Calculated properties

compound	space group	system	functional	remark	result
α-quartz SiO2	P3221	F on O's site next to Hf on Si's site, charge +1, atom: F with 1 Si at 1.59 Å, part of the defect	r2SCAN ΔSCF	such values missed their lab check, which had only other elements	F 1s core-level shift with respect to F_O in the +1 charge state -3.28 eV; initial-state contribution to the F 1s core-level shift relative to substitutional F on the O site in charge state +1 -3.50 eV; final-state relaxation contribution to the F 1s BE shift (reference: F on the O sublattice at charge +1) 0.22 eV
reaction Rh(C2H4)2(acac)* → Rh(C2H4)(acac)* + C2H4* on Rh(211)	-	acac: acetylacetonate	rev-vdW-DF2	this method missed its lab check; DFT didn't follow the whole path	activation energy from the adsorbed reactant 0.34 eV; E_TS − E(gas-phase reactant) -2.43 eV
crystal-to-vapor transition 1/4 Mo4F20 → MoF5	-	molecular solid, C2/m, 1 f.u. per primitive cell	rev-vdW-DF2	this method missed its lab check on differences between like compounds; probably too high, as the crystal has no thermal expansion or disorder; the crystal's vibrations may need more k-points; a very soft mode may overstate the entropy and pressure	ΔS_subl (T = 298 K, P = 1 bar) 191 J/(mol K)
substitutional Ru on the Ta site in amorphous TaB2	-	average over sites	RPBE on r2SCAN geometries	not checked against measurements; a learned potential made the glass; sites were chosen for an easy hop of the host's atom	vacancy binding energy, E_b, with a neighbouring Ta vacancy (positive if attractive) -0.02 eV; jump barrier into an adjacent tantalum vacancy 0.99 eV; E_a(vacancy hop) − E_a(Ta self-hop), from barrier difference minus vacancy binding -0.83 eV
cubic TiN (titanium mononitride)	Fm-3m	open-type step running in the [11-2] direction on the (111) facet with nitrogen termination, unreconstructed one-layer steps separated by 4.5 Å terraces on vicinal (153), minimum-energy edge termination in PBEsol with chemical potentials halfway between their limits, edge atom with fewest neighbors is N with 3, 1 fewer N per repeat length than bulk and terraces account for	GGA-PBEsol	the same calculation in r2SCAN+rVV10 missed its lab check; the unreconstructed terrace may be unstable against steps	step formation energy per period at chemical potentials midway between the elemental limits -1146 meV; step energy per unit length at chemical potentials midway between the pure-element limits -222.2 meV/Å; E_step per period (Ti-rich, μ_Ti = μ of pure Ti) -3089 meV; E_step per period (N-rich, μ_N = μ of pure N) 798 meV
gaseous 2-C5F8⁺	-	doublet, cation of: octafluoro-2-pentyne	ωB97X-D3(BJ)	-	lowest Hirshfeld spin population on a single C atom 0.00; maximum Hirshfeld N_α − N_β on one C atom 0.25
the aqueous oxidation of the Si-H bond of SiH2(GeH3)-H (a cluster model of SiGe) by HO2⁻	-	3 further explicit waters, etchant at 1 mol/L, multistep oxidation	ωB97M-V/SMD//B3LYP-D4	this method missed its lab check	electronic energy of the reactant complex relative to the isolated reactants -19.1 kJ mol⁻¹; TS1 electronic energy relative to the free reactants (Si-O bond forms) -21.0 kJ mol⁻¹; ΔE_elec of the intermediate (adduct) vs. separated reactants -37.2 kJ mol⁻¹; electronic energy of the product complex relative to the isolated reactants -471.2 kJ mol⁻¹
amorphous SiCN:H with a hydrogen content of 39 at.% (simulation cell Si36N22C28H54)	-	reaction Si-H + H2O → Si-OH + H2 of one molecule with one Si-H bond, for a representative 1.49 Å bond between the Si under attack (bound to 1 H, 1 N, 2 C) and the leaving-group H (bound to 1 Si)	rev-vdW-DF2 on r2SCAN+rVV10 geometries	barely checked against measurements; the glass is a bond-switching model; probably about 0.2 eV too low, to judge by coupled cluster on molecules	transition-state energy relative to the gas-phase molecule and pristine glass 1.49 eV; activation energy relative to the molecule's lowest-energy state next to the bond 2.08 eV
gas-phase dissociative electron attachment e⁻ + ZrCl4(OMe2) → ZrCl3(OMe2) + Cl⁻	-	-	ωB97M-V//ωB97X-D3(BJ)	not checked against measurements	minimum energy thermochemically required for the reaction at 0 K 1.09 eV
bare Cr2O3(01-12)	-	reaction Cr* + BCl3(g) → [1 B in Cr's place]* + CrCl3(g) at a top Cr atom (originally bonded to 5 O), 1.32 nm² cell	RPBE//r2SCAN+rVV10	not checked against measurements	ΔE_conv 0.68 eV
diamond-cubic Ge	Fd-3m	Hf on Ge's site, neutral, Hf relaxed off the site, like an interstitial beside a vacancy, 1e20 defects/cm³	HSE06 (partly with r2SCAN force constants) + T-matrix and Boltzmann transport	the same calculation in r2SCAN missed its lab check; rough, as its electronic state depends on the k-points	average inverse relaxation time for phonon-defect scattering at 0.5 THz (mass term only) 0.024 ns⁻¹; average inverse relaxation time for phonon-defect scattering at 1 THz (mass term only) 0.53 ns⁻¹; average inverse relaxation time for phonon-defect scattering at 1.5 THz (mass term only) 6.4 ns⁻¹; average inverse relaxation time for phonon-defect scattering at 2 THz (mass term only) 55 ns⁻¹; average inverse relaxation time for phonon-defect scattering at 3 THz (mass term only) 21 ns⁻¹; average inverse relaxation time for phonon-defect scattering at 4 THz (mass term only) 8.8 ns⁻¹
gaseous ReF2	-	name: rhenium difluoride	ωB97M-V//ωB97X-D3(BJ)	-	spin multiplicity of the ground state 6
Ti-doped wurtzite Zn0.67Mg0.33O with Ti on 2.08% of cation sites and charge-compensating vacancies on 2.08% of cation sites	-	zero stress, single Zn30Mg16TiO48 SQS, homogeneous polarization switching via the nonpolar h-BN-like phase	DFT-LDA	not checked against measurements	polarisation switching barrier 33.8 meV per formula unit; E_reversed − E_initial (dopants fixed in place) 4.9 meV per formula unit; P_s = ΔP/2 along the c axis 81.7 μC cm⁻²
Si-O bond breaking by the H3PO4/H3O⁺ pair in the water-solvated Si(CH3)3-OSiH3 cluster model of a low-dielectric-constant organosilicate	-	1 M pre-complexed etchant, +3 explicit H2O, direct reaction, no adduct formed	r2SCAN-D4/SMD//B3LYP-D4	this method missed its lab check; the change with temperature is unreliable	common logarithm of the transition-state theory (TST) rate per bond per second with 1 molar pre-associated etchant at 80 °C -2.1; common logarithm of the transition-state theory (TST) rate per bond per second with 1 molar pre-associated etchant at 160 °C -1.0
gas-phase abstraction Ir(MeCp)(chd) + H → Ir(cyclo[CH2CHCHCHCHCH])(MeCp) + H2	-	chd: 1,3-cyclohexadiene	PBE0-D3(BJ)//ωB97X-D3(BJ)	the same calculation in ωB97M-V missed its lab check on transition metals' reaction enthalpies	enthalpy of reaction at 298 K -54.3 kJ mol⁻¹
H3PO4-induced Ge–N bond rupture in the oxidized germanium nitride surface model Ge(OH)3-NH2 under aqueous conditions	-	3 additional explicit water molecules, 1 M etchant, associative mechanism	r2SCAN-D4/SMD//B3LYP-D4	this method missed its lab check	relative Gibbs energy of the pre-reactive complex (25 °C, separated reactants as zero) -14.7 kJ mol⁻¹; ΔG_TS1 relative to the sum of the isolated reactants (Ge–O bond making, T = 25 °C) -8.9 kJ mol⁻¹; free energy of the adduct intermediate relative to the isolated reactants at 25 °C -51.0 kJ mol⁻¹; Gibbs free energy change ΔG on going from the separated reactants to the second TS (Ge–N scission) at 25 °C -5.3 kJ mol⁻¹; relative free energy of the product complex (PC) at 25 °C, with the sum of the isolated reactants set to zero -54.4 kJ mol⁻¹
sapphire (aluminium oxide)	-	v_O–F_O complex, charge +1, atom: O with 4 Al at 1.88 to 1.96 Å, 2.6 Å from the defect	HSE06 ΔSCF on r2SCAN geometries	such values missed their lab check	O 1s core-electron binding energy shift (ΔCEBE) relative to the pristine lattice 0.50 eV
aqueous conversion of [In(C5HF6O2)(H2O)4]²⁺ (octahedral, singlet, ligand bound by 2 carbonyl O) to [In(C5HF6O2)(H2O)6]²⁺ (square antiprismatic, singlet, ligand bound by 2 carbonyl O)	-	balanced by liquid water; ligand, in any protonation state: hexafluoroacetylacetonate	ωB97M-V/SMD//B3LYP-D4 with no outer waters	not checked against measurements	Gibbs energy change under standard-state conditions at 25 °C 20.2 kJ mol⁻¹
beta-ZrF4 (100)	-	ligand transfer F* + GeCl4 → Cl* + GeFCl3, which hands Cl to a top Zr atom (originally bonded to 6 F), surface area of 1.54 nm² per cell	HSE06-D3(BJ)//r2SCAN+rVV10	not checked against measurements	adsorption energy before reaction (negative if bound) -0.58 eV; reaction energy from the separated reactants to the separated products 0.35 eV; energy of the adsorbed product state with respect to the separated reactants -0.27 eV; desorption energy (E_des) of the gas-phase product 0.62 eV
α-gallia	R-3c	point defect N_O, direction-averaged, q = -1, n_def = 1e20 cm⁻³, carrier-phonon scattering not included	PBEsol (partly with r2SCAN force constants) + T-matrix and Boltzmann transport	the same calculation in r2SCAN missed its lab check on dopants that give free carriers; the defect's scattering is probably a little low	thermal conductivity (lattice part, 200 K) 25.3 W/(m K); thermal conductivity (lattice part, 400 K) 10.7 W/(m K); thermal conductivity (lattice part, 600 K) 6.98 W/(m K)
initially bare Ni(100), after adsorbing 16.7 H per nm²	-	0.96 nm² cell	RPBE//r2SCAN+rVV10	its electronic state is in doubt; r2SCAN+rVV10 missed its lab check on level shifts	work function 4.82 eV; ΔΦ relative to the unmodified surface 0.04 eV
gas-phase reaction Al(SiH3)Cl2 → AlCl2 + SiH3	-	-	r2SCAN-D4//PBE0-D3(BJ)	not checked against measurements	BDE_298 271.6 kJ mol⁻¹
CoSi2(111) (bare, Si-Co-Si termination)	-	N atom (in C8H21N2Si; bonded to H, C and Si, and to Si of the surface) of reacted SiH2(NHtBu)2 (split into C8H21N2Si (on Co and Si) and H (on Co and Si)), coverage 0.91 × 10¹⁴ cm⁻²	r2SCAN+rVV10	other products may be lower	N-H bond distance 1.03 Å; N-C bond distance 1.52 Å; N-Si bond distance 1.89 Å; N–Si bond length to the surface 1.96 Å; height above the topmost non-hydrogen atom of the adsorbate-free surface 2.0 Å
second intermediate in the aqueous cleavage of the Si-C bond of Si(OH)F2-CH2SiH3 (a cluster model of SiC or SiCO) by HF2⁻	-	3 further explicit waters, etchant at 1 mol/L, associative path; at this point: adduct	B3LYP-D4/C-PCM	-	Si–C distance to the leaving group 1.857 Å